{"compound": "Al at the Mo(110)/TaN(0001) coincidence interface with Ta-terminated WC-type TaN", "system": "most stable site, solute coverage 1 atom per 1.05 nm², 15:14 coincidence cell, 0.4° rotation, TaN strained 1.4% and -0.7%", "method": "r2SCAN", "remark": "an idealized interface, with no sites tried inside the TaN", "shortest Al-Mo distance from the solute [Å]": 2.70, "shortest Al-Ta distance from the solute [Å]": 2.77, "Bader charge of the Al solute [e]": 0.93, "Voronoi volume of the Al solute [Å³]": 16.4}